{"formula": "BeMn3Se4", "sg": "Cm", "xc": "DFT-PBEsol", "average distance from the Se site to its 4 nearest neighbors [Å]": 2.407}
{"formula": "Sc2Se3", "sg": "C2/c", "xc": "DFT-r2SCAN", "average distance from the Se site to its 4 nearest neighbors [Å]": 2.704}
{"formula": "La3BiSe3", "sg": "C2/m", "xc": "DFT-HSE06", "average distance from the Se site to its 4 nearest neighbors [Å]": 2.992}
{"formula": "ordered Hg0.5Cd0.5Se", "sg": "Cm", "xc": "DFT-r2SCAN", "average distance from the Se site to its 4 nearest neighbors [Å]": 2.667}
{"formula": "MnSe", "sg": "Pmc21", "case": "on the lattice of MnS", "xc": "DFT-PBEsol", "average distance from the Se site to its 4 nearest neighbors [Å]": 2.418}